DFT results

AlGa₄P₂As₃ [R3m, No. 160] (biaxially strained by -2.25% in the (0001) plane) was studied in PBE+D4, where its energy relative to the unstrained cell equals 12.29 meV/atom and its mean in-plane stress, positive in tension equals -4.235 GPa.
Within GGA-PBE, ilmenite SnZnO₃ (biaxially strained by +0.5% in the (0001) plane) is found to have an energy relative to the unstrained cell of 0.589 meV/atom and a mean in-plane stress, positive in tension of 1.567 GPa.
Within PET-OMat-S (machine-learned potential), Al₃Ga₅N₈ [Cm, No. 8] ([001] axis strained uniaxially by -2%) is found to have an energy relative to the unstrained cell of 3.646 meV/atom and a uniaxial stress, positive in tension of -5.110 GPa.
SnSi₃ [P-4m2, No. 115] (biaxially strained by +1.5% in the (001) plane) was studied in GGA-PBE, where its energy relative to the unstrained cell equals 4.062 meV/atom and its mean in-plane stress, positive in tension equals 1.802 GPa.
HfZrTi2Nb2N6 [P3m1] (+1.2% biaxial strain in the (0001) plane) was studied in GGA-PBEsol (remark: doubtful), where its energy relative to the unstrained cell equals 4.305 meV/atom.
Within PET-OMAD-S (machine-learned potential), CdHgSTe [R3m, No. 160] (biaxially strained by +1.5% in the (10-10) plane) is found to have an energy relative to the unstrained cell of 2.657 meV/atom and a mean in-plane stress, positive in tension of 0.969 GPa.
Within r²SCAN, Mn₂SeSO₈ [Amm2, No. 38] (ε_biax = +2% in the (001) plane, all other strains zero) (remark: doubtful) is found to have an energy relative to the unstrained cell of 4.384 meV/atom.
TiZrPb₂O₆ [Amm2, No. 38] (ε_biax = -2.25% in the (001) plane, all other strains zero) was studied in MACE-MPA-0 (machine-learned potential), where its energy relative to the unstrained cell equals 12.69 meV/atom and its mean in-plane stress, positive in tension equals -6.349 GPa.
Within GGA-PBEsol, a sheet of CdSn3O4 (-2% uniaxial strain in its plane, at right angles to a shortest lattice vector) is found to have an energy relative to the unstrained cell of 3.432 meV/atom and a uniaxial stress, positive in tension of -1.327 N/m.
Within MACE-MPA-0+D3(BJ) (machine-learned potential), a nanosheet of Si₃C₅ (ε_biax = +1.6% in plane) is found to have an energy relative to the unstrained cell of 7.107 meV/atom and a mean in-plane stress, positive in tension of 3.655 N/m.
Within GFN1-xTB (tight binding), Ni₃PdSi₄ [Pm, No. 6] ([100] axis strained uniaxially by +1%) (remark: doubtful: it relaxed to a cell whose proportions differ from the given one's by over 8%) is found to have an energy relative to the unstrained cell of 0.274 meV/atom and a uniaxial stress, positive in tension of 0.920 GPa.
Within PET-MAD-S 1.6 (machine-learned potential), Sn2SiGe3 [P3m1] (+2% biaxial strain in the (0001) plane, other dimensions held) is found to have an energy relative to the unstrained cell of 8.512 meV/atom and a mean in-plane stress, positive in tension of 2.485 GPa.